First-principles data

[r2SCAN+rVV10] Ba₄Ga₄SnSe₁₂ [P-42₁c]: maximum acousto-optic figure of merit M2 for longitudinal waves = 42.78 10⁻¹⁵ s³/kg, maximum Brillouin figure of merit n⁷p²/(ρv) = 649 10⁻⁹ m² s/kg, mean refractive index change per unit pressure = 24.35 10⁻³ per GPa, largest stress-optical coefficient = 21.82 per TPa
[r2SCAN+rVV10] AgIn5Te4S4 [P-42m]: maximum acousto-optic figure of merit M2 for longitudinal waves = 85.94 10⁻¹⁵ s³/kg, maximum Brillouin figure of merit n⁷p²/(ρv) = 1645 10⁻⁹ m² s/kg, mean refractive index change per unit pressure = 36.38 10⁻³ per GPa, largest stress-optical coefficient = 43.79 per TPa
[r2SCAN+rVV10] BaCu₂O₂ [I4₁/amd]: maximum acousto-optic figure of merit M2 for longitudinal waves = 13.70 10⁻¹⁵ s³/kg, maximum Brillouin figure of merit n⁷p²/(ρv) = 442.8 10⁻⁹ m² s/kg, mean refractive index change per unit pressure = 9.26 10⁻³ per GPa, largest stress-optical coefficient = 12.9 per TPa
[r2SCAN+rVV10] Rb₂InTe₂ [P2₁/c]: maximum acousto-optic figure of merit M2 for longitudinal waves = 153.00 10⁻¹⁵ s³/kg, maximum Brillouin figure of merit n⁷p²/(ρv) = 1223.4 10⁻⁹ m² s/kg, mean refractive index change per unit pressure = 32.65 10⁻³ per GPa
[r2SCAN+rVV10] Dy₃GaS₆ [Cmc2₁]: maximum acousto-optic figure of merit M2 for longitudinal waves = 8.97 10⁻¹⁵ s³/kg, maximum Brillouin figure of merit n⁷p²/(ρv) = 452.8 10⁻⁹ m² s/kg, mean refractive index change per unit pressure = 10.61 10⁻³ per GPa, largest stress-optical coefficient = 5.94 per TPa
[r2SCAN+rVV10] In₂Ga₄O₉ [P-3c1]: maximum acousto-optic figure of merit M2 for longitudinal waves = 2.40 10⁻¹⁵ s³/kg, maximum Brillouin figure of merit n⁷p²/(ρv) = 94.0 10⁻⁹ m² s/kg, mean refractive index change per unit pressure = -3.49 10⁻³ per GPa, largest stress-optical coefficient = 3.46 per TPa
[r2SCAN+rVV10] Zn(N₃)₂ [C2]: maximum acousto-optic figure of merit M2 for longitudinal waves = 27.79 10⁻¹⁵ s³/kg, maximum Brillouin figure of merit n⁷p²/(ρv) = 754 10⁻⁹ m² s/kg, mean refractive index change per unit pressure = 27.84 10⁻³ per GPa
[r2SCAN+rVV10] CuGaBr4 [P-42c]: maximum acousto-optic figure of merit M2 for longitudinal waves = 66.84 10⁻¹⁵ s³/kg, maximum Brillouin figure of merit n⁷p²/(ρv) = 701 10⁻⁹ m² s/kg, mean refractive index change per unit pressure = 46.15 10⁻³ per GPa, largest stress-optical coefficient = 49.14 per TPa